Simulation summary

Crystal  Space group  System  Theory  Lowest optical phonon at the zone centre (negative if imaginary) [cm⁻¹]
rhombohedral Sc₄AlN₅  R3̄m  -  PBE  121.1
trigonal Ga₂AlP₃  P3m1  -1.2% equibiaxial strain in (0001)  GFN1-xTB (tight binding)  45.84
tetragonal WSbO₄  I4₁/a  -  PET-OMat-S (machine-learned potential)  -166.4
trigonal Te  P3121  -1% biaxial strain in the (0001) plane  PBEsol  79.84
tetragonal GaAl₂As₃  I4̄m2  +1% [001] uniaxial strain  PET-MAD-S 1.6 (machine-learned potential)  85.92
wurtzite GaAs  P6₃mc  -2% equibiaxial strain in (101̄0)  MACE-MPA-0 (machine-learned potential)  64.32
ZrZn2Ge  P4/mmm  -  SevenNet-0 (machine-learned potential)  63.02
trigonal W₂NbC₃  P3̄m1  -  MACE-MPA-0 (machine-learned potential)  -56.81